Simulation summary

CoSc₂P (space group Amm2, #38) / r²SCAN (remark: metallic, and in good metals electrons carry most of the heat) / Pugh ratio (K/G) 1.55 / longitudinal speed of sound 6.66 km/s / v_t 3.92 km/s / average sound velocity 4.35 km/s / Θ_D 506 K / minimum lattice thermal conductivity κ_min 1.2 W/(m K)
ZnCaSrSi₃ (space group Fmmm, #69) / r²SCAN / ρλ product along the least favorable axis 43.5 ×10⁻¹⁶ Ω m²
C₅H₇N₂O₃PZn (space group P2₁/c, #14) / r2SCAN+rVV10 / average volume of zinc atoms by Bader partitioning 10.8 Å^3 / average volume of carbon atoms by Bader partitioning 10.0 Å^3 / average volume of phosphorus atoms by Bader partitioning 3.7 Å^3 / average volume of oxygen atoms by Bader partitioning 16.7 Å^3 / average volume of nitrogen atoms by Bader partitioning 14.7 Å^3 / average volume of hydrogen atoms by Bader partitioning 5.5 Å^3
CdGeO₃ ilmenite / r²SCAN / DOS effective mass m_d* of the conduction band 0.23 m_e / effective density of states in the conduction band at 300 K 2.7e+18 cm⁻³ / energy distance from the lowest conduction band to the next 4.20 eV / m_h* 3.0 m_e / hole DOS mass m_dh 11 m_e / 300 K effective density of valence-band states N_V 9.4e+20 cm⁻³
Cd₂CaSb₂ (space group P3̄m1, #164) / HSE06 / theoretical minimum direct band gap 0.87 eV / theoretical band gap including spin-orbit coupling 0.56 eV / theoretical minimum direct band gap with spin-orbit coupling 0.64 eV
WEuRaKO₆ (space group F4̄3m, #216) / HSE06 / theoretical minimum direct band gap 3.36 eV
SrAsO3 (space group Cm) / r²SCAN / energy above the hull (EAH) 123 meV/atom / cohesive energy 4.84 eV atom⁻¹ / density 4.27 g/cm³
Ba2EuV2O8 (space group R-3m) / r2SCAN shifted to the HSE06 gap / long-wavelength refractive index 2.07 / high-frequency relative permittivity 4.28 / 589 nm refractive index 2.46 / optical birefringence (λ → ∞) 0.065 / refractive-index anisotropy at 589 nm 0.256 / optical absorption edge at 1 μm⁻¹ (direct transitions only) 1.92 eV
Ga₄Cu₂Hf₃ (space group C2/m, #12) / r²SCAN / unscreened Drude plasma energy 3.79 eV / minimum principal-axis bare plasma energy ħω_p,min 3.12 eV / lowest plasmon energy 16.43 eV / solar absorptivity of the opaque material 48 % / visible transmittance T_vis at a film thickness of 10 nm 28 % / energy width ΔE of the hyperbolic window 0.00 eV
Sn₂Cu₂Gd (space group P4/nmm, #129) / r²SCAN / ρλ product along the least favorable axis 29.0 ×10⁻¹⁶ Ω m²
InZnPdRh (space group Pmmm, #47) / r²SCAN / ΔE_f -0.53 eV atom⁻¹
CoFe₃La₂ (space group R3̄m, #166) / r²SCAN / 5d-projected electron count per La site in the occupied bands 2.7 / barycentre of the filled part of the La 5d band referenced to the Fermi energy -2.33 eV / 4f-projected electron count per La site in the occupied bands 0.2 / barycentre of the filled part of the La 4f band referenced to the Fermi energy -1.53 eV / 3d-projected electron count per Co site in the occupied bands 7.8 / barycentre of the filled part of the Co 3d band referenced to the Fermi energy -2.02 eV